Calculated properties

amorphous silicon oxynitride (N/(N+O) = 0.73) by r2SCAN+rVV10 (remark: a learned potential made the glass) → Cahill-Pohl minimum thermal conductivity at 300 K 1.5 W/mK, high-T Cahill-Watson-Pohl minimum thermal conductivity 2.2 W/mK, longitudinal sound speed cL 9.27 km s⁻¹, S-wave velocity 5.24 km s⁻¹
amorphous Sn0.67Zn0.33O1.67 by r2SCAN+rVV10 (remark: a learned potential made the glass) → Cahill-Pohl minimum thermal conductivity at 300 K 0.96 W/mK, high-T Cahill-Watson-Pohl minimum thermal conductivity 1.1 W/mK, longitudinal sound speed cL 5.20 km s⁻¹, S-wave velocity 2.66 km s⁻¹
amorphous B0.55C0.45 (1.719 g/cm3) by r2SCAN+rVV10 (remark: a learned potential made the glass) → Cahill-Pohl minimum thermal conductivity at 300 K 1.6 W/mK, high-T Cahill-Watson-Pohl minimum thermal conductivity 2.6 W/mK, longitudinal sound speed cL 10.7 km s⁻¹, S-wave velocity 6.06 km s⁻¹
amorphous Nb0.62Ti0.2Si0.07Te0.11O2.31 by r2SCAN+rVV10 (remark: a learned potential made the glass) → Cahill-Pohl minimum thermal conductivity at 300 K 0.86 W/mK, high-T Cahill-Watson-Pohl minimum thermal conductivity 0.95 W/mK, longitudinal sound speed cL 4.70 km s⁻¹, S-wave velocity 2.62 km s⁻¹
amorphous Hf0.92Si0.08O2 by r2SCAN+rVV10 (remark: a learned potential made the glass) → Cahill-Pohl minimum thermal conductivity at 300 K 0.92 W/mK, high-T Cahill-Watson-Pohl minimum thermal conductivity 1.0 W/mK, longitudinal sound speed cL 4.81 km s⁻¹, S-wave velocity 2.50 km s⁻¹
amorphous Al55Hf45 oxide by r2SCAN+rVV10 (remark: a learned potential made the glass) → Cahill-Pohl minimum thermal conductivity at 300 K 1.1 W/mK, high-T Cahill-Watson-Pohl minimum thermal conductivity 1.3 W/mK, longitudinal sound speed cL 5.66 km s⁻¹, S-wave velocity 3.05 km s⁻¹
amorphous Bi61Zr31Ba8 oxide by r2SCAN+rVV10 (remark: a learned potential made the glass; the cells have voids) → Cahill-Pohl minimum thermal conductivity at 300 K 0.53 W/mK, high-T Cahill-Watson-Pohl minimum thermal conductivity 0.55 W/mK, longitudinal sound speed cL 3.16 km s⁻¹, S-wave velocity 1.74 km s⁻¹
amorphous Ti88Ta12 oxide by r2SCAN+rVV10 (remark: a learned potential made the glass) → Cahill-Pohl minimum thermal conductivity at 300 K 1.1 W/mK, high-T Cahill-Watson-Pohl minimum thermal conductivity 1.3 W/mK, longitudinal sound speed cL 5.91 km s⁻¹, S-wave velocity 3.16 km s⁻¹
amorphous In0.43Zn0.39Sn0.18O1.4 by r2SCAN+rVV10 (remark: a learned potential made the glass) → Cahill-Pohl minimum thermal conductivity at 300 K 0.91 W/mK, high-T Cahill-Watson-Pohl minimum thermal conductivity 1.0 W/mK, longitudinal sound speed cL 4.98 km s⁻¹, S-wave velocity 2.51 km s⁻¹
amorphous Ge0.44Si0.21Te0.23Se0.12 by r2SCAN+rVV10 (remark: a learned potential made the glass; its conductivities tend to be high) → Cahill-Pohl minimum thermal conductivity at 300 K 0.45 W/mK, high-T Cahill-Watson-Pohl minimum thermal conductivity 0.46 W/mK, longitudinal sound speed cL 3.46 km s⁻¹, S-wave velocity 1.99 km s⁻¹
amorphous Ge0.24Sb0.4Se0.36 by r2SCAN+rVV10 (remark: a learned potential made the glass; its conductivities tend to be high) → Cahill-Pohl minimum thermal conductivity at 300 K 0.31 W/mK, high-T Cahill-Watson-Pohl minimum thermal conductivity 0.32 W/mK, longitudinal sound speed cL 2.59 km s⁻¹, S-wave velocity 1.43 km s⁻¹
amorphous Ga0.2Ge0.34Te0.3Se0.16 by r2SCAN+rVV10 (remark: a learned potential made the glass; its conductivities tend to be high) → Cahill-Pohl minimum thermal conductivity at 300 K 0.37 W/mK, high-T Cahill-Watson-Pohl minimum thermal conductivity 0.38 W/mK, longitudinal sound speed cL 2.95 km s⁻¹, S-wave velocity 1.68 km s⁻¹
amorphous In72Zn17Al11 oxide by r2SCAN+rVV10 (remark: a learned potential made the glass) → Cahill-Pohl minimum thermal conductivity at 300 K 0.91 W/mK, high-T Cahill-Watson-Pohl minimum thermal conductivity 1.0 W/mK, longitudinal sound speed cL 5.05 km s⁻¹, S-wave velocity 2.51 km s⁻¹
amorphous Hf0.47Zr0.28Ta0.13Al0.12O2.005 by r2SCAN+rVV10 (remark: a learned potential made the glass) → Cahill-Pohl minimum thermal conductivity at 300 K 0.94 W/mK, high-T Cahill-Watson-Pohl minimum thermal conductivity 1.1 W/mK, longitudinal sound speed cL 4.98 km s⁻¹, S-wave velocity 2.57 km s⁻¹
amorphous In0.7Mg0.2Sn0.1O1.45 by r2SCAN+rVV10 (remark: a learned potential made the glass) → Cahill-Pohl minimum thermal conductivity at 300 K 0.92 W/mK, high-T Cahill-Watson-Pohl minimum thermal conductivity 1.0 W/mK, longitudinal sound speed cL 5.14 km s⁻¹, S-wave velocity 2.58 km s⁻¹
amorphous Si0.29As0.38Se0.33 by r2SCAN+rVV10 (remark: a learned potential made the glass; its conductivities tend to be high) → Cahill-Pohl minimum thermal conductivity at 300 K 0.37 W/mK, high-T Cahill-Watson-Pohl minimum thermal conductivity 0.38 W/mK, longitudinal sound speed cL 2.91 km s⁻¹, S-wave velocity 1.64 km s⁻¹
amorphous Zn0.67In0.33O1.16 by r2SCAN+rVV10 (remark: a learned potential made the glass) → Cahill-Pohl minimum thermal conductivity at 300 K 0.90 W/mK, high-T Cahill-Watson-Pohl minimum thermal conductivity 1.0 W/mK, longitudinal sound speed cL 4.89 km s⁻¹, S-wave velocity 2.39 km s⁻¹
amorphous hafnium lanthanum aluminum zirconium oxynitride (La/(Hf+La+Al+Zr) = 0.31, Al/(Hf+La+Al+Zr) = 0.25, Zr/(Hf+La+Al+Zr) = 0.07, N/(N+O) = 0.22) by r2SCAN+rVV10 (remark: a learned potential made the glass) → Cahill-Pohl minimum thermal conductivity at 300 K 0.86 W/mK, high-T Cahill-Watson-Pohl minimum thermal conductivity 0.96 W/mK, longitudinal sound speed cL 4.91 km s⁻¹, S-wave velocity 2.51 km s⁻¹
amorphous Ge0.24As0.31Te0.08Se0.37 by r2SCAN+rVV10 (remark: a learned potential made the glass; its conductivities tend to be high) → Cahill-Pohl minimum thermal conductivity at 300 K 0.30 W/mK, high-T Cahill-Watson-Pohl minimum thermal conductivity 0.31 W/mK, longitudinal sound speed cL 2.45 km s⁻¹, S-wave velocity 1.36 km s⁻¹
amorphous Y0.63Sc0.21Zr0.09Hf0.07O1.58 by r2SCAN+rVV10 (remark: a learned potential made the glass) → Cahill-Pohl minimum thermal conductivity at 300 K 0.99 W/mK, high-T Cahill-Watson-Pohl minimum thermal conductivity 1.1 W/mK, longitudinal sound speed cL 5.71 km s⁻¹, S-wave velocity 2.97 km s⁻¹
amorphous Ge0.44Si0.13Te0.13S0.3 by r2SCAN+rVV10 (remark: a learned potential made the glass; its conductivities tend to be high) → Cahill-Pohl minimum thermal conductivity at 300 K 0.45 W/mK, high-T Cahill-Watson-Pohl minimum thermal conductivity 0.46 W/mK, longitudinal sound speed cL 3.39 km s⁻¹, S-wave velocity 1.94 km s⁻¹
amorphous B0.47C0.53 (2.710 g/cm3) by r2SCAN+rVV10 (remark: a learned potential made the glass) → Cahill-Pohl minimum thermal conductivity at 300 K 1.9 W/mK, high-T Cahill-Watson-Pohl minimum thermal conductivity 4.5 W/mK, longitudinal sound speed cL 13.6 km s⁻¹, S-wave velocity 8.08 km s⁻¹
amorphous Mg0.38Al0.31Si0.31O1.465 by r2SCAN+rVV10 (remark: a learned potential made the glass) → Cahill-Pohl minimum thermal conductivity at 300 K 1.3 W/mK, high-T Cahill-Watson-Pohl minimum thermal conductivity 1.6 W/mK, longitudinal sound speed cL 6.98 km s⁻¹, S-wave velocity 3.84 km s⁻¹
amorphous Si95Ti5 oxide by r2SCAN+rVV10 (remark: a learned potential made the glass; the cells have voids) → Cahill-Pohl minimum thermal conductivity at 300 K 1.0 W/mK, high-T Cahill-Watson-Pohl minimum thermal conductivity 1.2 W/mK, longitudinal sound speed cL 5.79 km s⁻¹, S-wave velocity 3.52 km s⁻¹